First-principles data

Compound  Symmetry  System  Method  Remark  Result
ScTaO4  Pnc2  -0.8% uniaxial strain along [001]  DFT (PBE)  -  E$_{strained}$ − E$_{unstrained}$ 0.386 meV atom⁻¹; stress along the uniaxial loading direction (positive for tension) -1.303 GPa
wurtzite SiGe  -  uniaxial strain ε = +2.4% along [11$\bar{2}$0]  BLYP  -  E$_{strained}$ − E$_{unstrained}$ 5.269 meV atom⁻¹; stress along the uniaxial loading direction (positive for tension) 2.993 GPa
orthorhombic tantalum niobium phosphide (TaNbP$_2$)  Imm2  (010) in-plane biaxial strain of -1.2%  r2SCAN meta-GGA  -  E$_{strained}$ − E$_{unstrained}$ 5.208 meV atom⁻¹; average in-plane stress (σ$_{xx}$ + σ$_{yy}$)/2 (tensile > 0) -4.150 GPa
Rb3Cl2Br  P-6m2  -2.4% uniaxial strain along [0001]  MACE-MPA-0 (machine-learned potential)  -  E$_{strained}$ − E$_{unstrained}$ 2.040 meV atom⁻¹; stress along the uniaxial loading direction (positive for tension) -0.703 GPa
rutile SnO2  P42/mnm  +0.75% shear strain between [100] and [001]  rigid-ion Morse (force field)  -  E$_{strained}$ − E$_{unstrained}$ 0.264 meV atom⁻¹; shear stress 0.941 GPa
hexagonal tungsten niobium oxide (WNbO$_4$)  P$\bar{6}$m2  (0001) in-plane biaxial strain of -3%  PBE+D3(BJ)  doubtful  E$_{strained}$ − E$_{unstrained}$ 44.16 meV atom⁻¹
cubic barium calcium titanium oxide (BaCaTi$_2$O$_6$)  Fm$\bar{3}$m  biaxially strained by +1.5% in the (111) plane, cell otherwise fixed  r2SCAN meta-GGA  -  E$_{strained}$ − E$_{unstrained}$ 7.482 meV atom⁻¹; average in-plane stress (σ$_{xx}$ + σ$_{yy}$)/2 (tensile > 0) 6.372 GPa
trigonal intermetallic Cu$_2$CoAl  P$\bar{3}$m1  uniaxial strain ε = -0.75% along [0001]  PET-OMat-S (machine-learned potential)  -  E$_{strained}$ − E$_{unstrained}$ 0.440 meV atom⁻¹; stress along the uniaxial loading direction (positive for tension) -1.551 GPa